Al(CH3)3(ads) → Al(CH3)2(ads) + CH3(ads) on Al3Ta(110) (Al termination, Ta precoverage 17.9 nm⁻²), surface cell area 1.4 nm²
functional: r²SCAN+rVV10//rev-vdW-DF2
remark: the same calculation in rev-vdW-DF2 missed its lab check on clean surfaces' barriers; an adsorbed state may be short-lived; it may split as it lands; no saddle, as the path falls straight to the products
energy barrier of the proposed pathway from the adsorbed reactant: 0.24 eV

decomposition of surface-bound AlHF2 to surface-bound AlHF and fluorine adatom on Ir(111)
functional: r²SCAN+rVV10//rev-vdW-DF2
remark: the same calculation in rev-vdW-DF2 missed its lab check; a bond is so stretched that an adsorbate may be little more than its pieces; no saddle was found on the path; the top lies below the separated reactants or products
energy barrier of the proposed pathway from the adsorbed reactant: 1.11 eV

Al(C2H5)3* → Al(C2H5)2* + C2H5* on the (110) face of IrAl, Al/Ir-terminated, with 2.9 CH2CHCH2 nm⁻² preadsorbed, surface cell area 1.02 nm²
functional: rev-vdW-DF2
remark: this method missed its lab check on clean surfaces' barriers; an adsorbed state may be short-lived; it may split as it lands; the barrier may be too high, as the path starts above the reactants' lowest state; the layer rearranges into a higher form than its reference, and a lower one may exist; no saddle was found on the path
energy barrier of the proposed pathway from the adsorbed reactant: 1.02 eV

bond cleavage in Mo(NH3)P* yielding Mo(NH3)* and P* on the Mo/N-terminated (001) facet of β-phase Mo2N
functional: rev-vdW-DF2
remark: this method missed its lab check; an earlier saddle may be higher; no saddle was found on the path
energy barrier of the proposed pathway from the adsorbed reactant: 0.50 eV

surface step W(CH3)6* → W(CH3)5* + CH3* on Si-terminated tetragonal WSi2(112) with a preadsorbed Cl coverage of 6.4 nm⁻², surface cell area 1.24 nm²
functional: optB88-vdW//rev-vdW-DF2
remark: the same calculation in rev-vdW-DF2 missed its lab check on clean surfaces' barriers; the surface itself rearranges; an adsorbed state may be short-lived; only a state on top of the layer, and a chemisorbed one may have been missed; the layer has a lower arrangement that the search missed; the layer rearranges into a higher form than its reference, and a lower one may exist; may include a further rebuilding of the surface; no saddle, as the path falls straight to the products; further bonds break past the saddle
energy barrier of the proposed pathway from the adsorbed reactant: 0.02 eV

MoSi2(112) surface reaction MoO2Cl2* → MoO2Cl* + Cl* (tetragonal structure, Si-terminated slab, 4.8 at./nm² of preadsorbed Cl), surface cell area 1.24 nm²
functional: optB88-vdW//rev-vdW-DF2
remark: the same calculation in rev-vdW-DF2 missed its lab check on clean surfaces' barriers; the surface itself rearranges; the layer rearranges into a higher form than its reference, and a lower one may exist; no saddle, as the path falls straight to the products; the top lies below the separated reactants or products
energy barrier of the proposed pathway from the adsorbed reactant: -0.13 eV
apparent barrier along the proposed path, referenced to the gas-phase reactant: -2.33 eV

reaction CoCp(CO)2* → CoCp(CO)* + CO* on Co/Si-terminated CoSi(100) precovered with 20.5 Co per nm², surface cell area 1.56 nm²
functional: optB88-vdW//rev-vdW-DF2
remark: the same calculation in rev-vdW-DF2 missed its lab check on clean surfaces' barriers; a pose with a barely broken bond is lower; an adsorbate's ring lies on the surface, and has nearly left its metal; an adsorbed state may be short-lived; it may split as it lands; no saddle was found on the path
energy barrier of the proposed pathway from the adsorbed reactant: 0.01 eV

the reaction Al(C2H5)2(acac)* → Al(C2H5)2* + acac* on Al/Cu-terminated η2-CuAl(001) (axes b < c < a), acac: acetylacetonate
functional: RPBE//rev-vdW-DF2
remark: no saddle, and the path may rise further
energy barrier of the proposed pathway from the adsorbed reactant: 1.16 eV
apparent barrier along the proposed path, referenced to the gas-phase reactant: 0.87 eV

reaction Ru(C6H6)(chd)* → Ru(chd)* + C6H6* on Ru(10-15), chd: 1,3-cyclohexadiene
functional: r²SCAN+rVV10//rev-vdW-DF2
remark: the same calculation in rev-vdW-DF2 missed its lab check; an adsorbate's ring lies on the surface, and has nearly left its metal; no saddle, as the path falls straight to the products
energy barrier of the proposed pathway from the adsorbed reactant: 0.22 eV

the reaction Al(dmap)(CH3)2* → Al(dmap)(CH3)* + CH3* on Al-terminated NiAl(100), dmap: 1-dimethylamino-2-propoxide
functional: rev-vdW-DF2
remark: this method missed its lab check; no saddle, as the path falls straight to the products; the top lies below the separated reactants or products
energy barrier of the proposed pathway from the adsorbed reactant: -0.02 eV
apparent barrier along the proposed path, referenced to the gas-phase reactant: -2.26 eV